DFT results

KRhTe2 [R-3m], rhodium-site platinum, 1/7 substitution / r2SCAN / calculated largest eigenvalue gap in the neighborhood of the Fermi level 0.673 eV / calculated E_gap (HOMO-LUMO) 0.000 eV
Sn6Se2S3 [C2] / HSE06 / calculated band gap 0.00 eV
Cs4BeP2 (11-20) [R-3m], 14.9 Å slab / r2SCAN / CBM depth below vacuum 1.33 eV
SnPbGeBr6 [P312] / evGW0@r2SCAN / calculated band gap 3.25 eV
ordered MoS0.25Se0.75Te [P1], neutral tellurium vacancy (site 2 of 4), 24-atom supercell, elemental reference states / HSE06 (remark: doubtful: it includes the strain energy of another functional's geometry) / energy of formation 2.50 eV
ScNbSi (100) [P4/nmm], 9.6 Å slab / MVS / density of states within about 0.2 eV of the Fermi energy 1.047 states/eV per atom
RhPd5 (010) [Cmmm], 11.6 Å slab / PBEsol / density of states within about 0.2 eV of the Fermi energy 2.032 states/eV per atom
LaFeIn5 [P4/mmm], indium-site magnesium (12-fold site), 1/20 substitution / r2SCAN (remark: not the ground state) / density of states within about 0.4 eV of the Fermi energy 0.524 states/eV per atom / spin polarization near EF -20.95 % / total spin magnetic moment of the cell 8.539 μ_B / maximum local spin moment 2.547 μ_B
La2Rh3Zn [R-3m], zinc-site indium, 1/4 substitution / HSE06 / ΔE_sub -0.06 eV
ordered Sr0.5Ca1.5Zn [P4mm] / r2SCAN / density of states within about 0.4 eV of the Fermi energy 0.773 states/eV per atom
ordered Sb2SSe0.5Te1.5 [Cm], 2D sheet, 2 monolayers / r2SCAN+D3(BJ) / calculated minimum vertical band gap 0.434 eV
Al5BN3As3 [P3m1] / mBEEF / density of states within about 0.4 eV of the Fermi energy 0.069 states/eV per atom
rock-salt plutonium monosulphide / PBEsol / density of states within about 0.4 eV of the Fermi energy 2.776 states/eV per atom / spin polarization near EF 87.69 % / Hill-averaged shear modulus GH 51.06 GPa / Hill-averaged Young's modulus 128.6 GPa / c11 246.5 GPa / c12 10.15 GPa
TaMo8 [I4/mmm], molybdenum-site tungsten (next to 6 Mo and 2 Ta), 1/24 substitution / PBEsol / ΔE_sub 0.03 eV
vanadium digermanide [I4/mmm], neutral vanadium vacancy, cell size N_atoms = 27 / HSE06 / density of states within about 0.4 eV of the Fermi energy 0.449 states/eV per atom
ordered Cd0.75Hg0.25Se [Pm] / r2SCAN / a 7.097 Å / b 4.351 Å / c-axis lattice parameter 7.524 Å / β (conventional cell) 90.00 degrees
Fe3Al2Si3 [P-1], Sn substituting for Al (15-fold site), 1 in 8 / r2SCAN (remark: doubtful) / a 4.588 Å / b 6.320 Å / c-axis lattice parameter 7.467 Å / mean dopant-site bond length (CN = 15) 2.836 Å / volumetric strain based on volume per atom 2.251 %
Co2PdNi6 (001) [C2/m], 7.1 Å slab / PBEsol / workfunction 4.64 eV
YSc2InN4 [C2/m] / PBEsol / Debye characteristic temperature from elastic data 651.2 K
YMnSiN, (100)-oriented film, around 7 Å in thickness, indices relative to the ordered structure's axes / HISS / maximum local spin moment 3.942 μ_B
LaScAl2 [Fm-3m], neutral scandium vacancy, cell size N_atoms = 32 / r2SCAN / mean radial shift ⟨Δr⟩ of the defect's first neighbours (negative if inward) 0.016 Å / largest displacement magnitude among host-lattice atoms 0.065 Å
orthorhombic magnesium silicon nitride, silicon-site beryllium, 1/8 substitution / GW (G0W0@r2SCAN) / calculated largest eigenvalue gap in the neighborhood of the Fermi level 3.908 eV / calculated E_gap (HOMO-LUMO) 0.904 eV; vs expt.: undoped MgSiN2 (Pna21): band gap = 5.6 eV (X-ray emission and absorption)
ordered Zr0.5Ti0.5VN2 [R3m] / r2SCAN / a 3.022 Å / c-axis lattice parameter 58.67 Å
ordered Si0.5Ge0.25Sn0.25 [Ama2], germanium-site phosphorus, 1/8 substitution / PET-OMAD-S+D3(BJ) (machine-learned potential) / ΔE_sub 0.32 eV
Ni2Si3 [P6_3/mmc], neutral silicon vacancy (6-fold site), cell size N_atoms = 40 / BLYP / density of states within about 0.4 eV of the Fermi energy 0.336 states/eV per atom
BaScCuSe3 [Cmcm] / r2SCAN+rVV10+SOC / calculated largest eigenvalue gap in the neighborhood of the Fermi level 0.798 eV / calculated E_gap (HOMO-LUMO) 0.798 eV
CaMg2ZnN [P4/mmm] / HSE06 (remark: doubtful: the cell and its end members may not have kept one structure) / E_mix (ref. Ca3ZnN and Mg3ZnN, both Pm-3m) 36.04 meV per atom
La4Ag3Cu [P4/mmm], Zn substituting for Ag (8-fold site), 1 in 12 / r2SCAN / density of states within about 0.4 eV of the Fermi energy 0.960 states/eV per atom
BaPtSnGe2 [I4mm] / TM / density of states within about 0.4 eV of the Fermi energy 0.367 states/eV per atom
BaMoF6 [R-3m] / BEEF-vdW (remark: doubtful: it includes the strain energy of another functional's geometry) / heat of formation -3.15 eV/atom
Cd2Pb2PAs3 [C2] / LDA (remark: doubtful: it includes the strain energy of another functional's geometry) / heat of formation 0.09 eV/atom
Hf2Nb2C3 [P-1] / r2SCAN / density of states within about 0.4 eV of the Fermi energy 0.307 states/eV per atom